Computed values

Within DFT (r2SCAN), Al substituting for Hf in a TiN(001)/monoclinic HfO2(010)/TiN(001) stack carrying 3.7 extra O atoms per nm² (interface 1, m-HfO2 side, 5.9 Å from the electrode's surface plane, site bonded to 7 O, 9.4×10¹³ /cm²) (remark: one site in one model) is found to have a charge state at the electrode's Fermi level of -1 e, a number of Bader electrons that the electrode gains from the defect of -0.43, a Bader charge of the Al atom of 2.60 e and a length of the Al atom's shortest bond, to O of 1.9 Å.

Within DFT (r2SCAN), V_O in TiN(001)/a-ZrO2/TiN(001) with 5.2 additional O/nm² (in amorphous ZrO2, 9.6 Å from the outermost electrode layer at interface 2, site with 3 Zr nearest neighbours, areal density 8.6×10¹³ cm⁻²) (remark: one site in one model; only metastable here) is found to have a charge state at the electrode's Fermi level of 1 e, a number of Bader electrons that the electrode gains from the defect of 0.32 and a shortest distance across the vacancy, Zr-Zr of 3.45 Å.